Calculated properties

titanium disilicide (TiSi2), (001) surface slab, ≈7 Å thick, Si → Sn substitution at the outermost Si sites by GGA-PBEsol => density of states within about 0.2 eV of the Fermi level 0.645 states/eV per atom
bcc indium metal, (111) face, d_slab = 4.3 Å by GGA-PBE (remark: doubtful) => density of states within about 0.2 eV of the Fermi level 0.287 states/eV per atom
CaSr3, (111) film, about 14 Å thick by RPBE (remark: doubtful) => density of states within about 0.2 eV of the Fermi level 1.288 states/eV per atom
nickel monosilicide (NiSi), (001) surface slab, approximately 14 Å thick by LDA => density of states within about 0.2 eV of the Fermi level 0.395 states/eV per atom
Pd1 Pt1 Si2 (space group Pmc21, #26), (010) face, d_slab = 6.1 Å by GGA-PBEsol => density of states within about 0.2 eV of the Fermi level 0.466 states/eV per atom
rock-salt zirconium monocarbide by GGA-PBEsol => density of states within about 0.2 eV of the Fermi level 0.153 states/eV per atom, mean Fermi velocity 5.603 10⁵ m/s
Bi2 Si1 Zn1 (space group R3m, #160) by r²SCAN+SOC => density of states within about 0.2 eV of the Fermi level 0.212 states/eV per atom, mean Fermi velocity 4.840 10⁵ m/s
CrCo, (110) film, about 9 Å thick ({100} on the underlying cubic axes), with Mn for the outermost Cr by GGA-PBE (remark: doubtful) => density of states within about 0.2 eV of the Fermi level 1.189 states/eV per atom, spin polarisation near the Fermi level -18.21 %, largest spin moment on one atom 2.932 μB
Hf1 N1 Ti1 (space group Cmmm, #65), (010) face, d_slab = 11.3 Å by GGA-PBE => density of states within about 0.2 eV of the Fermi level 0.848 states/eV per atom
Hf1 Si4 V1 (space group Amm2, #38), (010) face, d_slab = 8.9 Å by r²SCAN => density of states within about 0.2 eV of the Fermi level 0.455 states/eV per atom
HfTiN2 (space group P4/mmm), (110) surface, 4.3 Å film by GGA-PBE => density of states within about 0.2 eV of the Fermi level 0.493 states/eV per atom
Ir1 Si2 Ti1 (space group Pmc21, #26), (110) face, d_slab = 8.9 Å by r²SCAN => density of states within about 0.2 eV of the Fermi level 0.415 states/eV per atom
La1 Y1 (space group P3m1, #156), (11-20) face, d_slab = 5.5 Å by vdW-DF2 => density of states within about 0.2 eV of the Fermi level 2.240 states/eV per atom
Ag1 Au2 (space group P-3m1, #164) by r²SCAN+rVV10 => density of states within about 0.2 eV of the Fermi level 0.259 states/eV per atom, mean Fermi velocity 13.63 10⁵ m/s
Cd1 Mg3, (111) surface slab, ≈13 Å thick, Cd → Al substitution at the outermost Cd sites by GGA-PBEsol (remark: doubtful) => density of states within about 0.2 eV of the Fermi level 0.392 states/eV per atom
scandium monoselenide (ScSe), (001) surface slab, approximately 8 Å thick by GGA-PBE => density of states within about 0.2 eV of the Fermi level 0.537 states/eV per atom
hcp gold, (0001) face, d_slab = 21.9 Å by GGA-PBE => density of states within about 0.2 eV of the Fermi level 0.310 states/eV per atom
Ag1 As4 Co1 (space group P21/c, #14), (010) face, d_slab = 12.0 Å by GGA-PBEsol => density of states within about 0.2 eV of the Fermi level 0.379 states/eV per atom
Se4 Ti1 Zr1 (space group P2/m, #10) by r²SCAN+SOC => density of states within about 0.2 eV of the Fermi level 0.138 states/eV per atom
ZrLi (space group P4/nmm), (100) surface, 6.0 Å film by LDA => density of states within about 0.2 eV of the Fermi level 1.173 states/eV per atom
rock-salt InN (space group Fm-3m), (110) surface, 8.2 Å film by optB86b-vdW => density of states within about 0.2 eV of the Fermi level 0.239 states/eV per atom
C2 Ti1 W1 (space group P-6m2, #187), (11-20) face, d_slab = 7.2 Å by RPBE (remark: doubtful: the k-mesh, or the interpolation on it, may be too coarse) => density of states within about 0.2 eV of the Fermi level 0.524 states/eV per atom
Al7 Ni1 (space group P-6m2, #187), (11-20) face, d_slab = 7.1 Å by GGA-PBEsol (remark: doubtful) => density of states within about 0.2 eV of the Fermi level 0.540 states/eV per atom
CuRu3 (space group Pm-3m), (111) surface, 8.6 Å film by GGA-PBE => density of states within about 0.2 eV of the Fermi level 1.502 states/eV per atom, spin polarisation near the Fermi level 8.58 %, largest spin moment on one atom 0.493 μB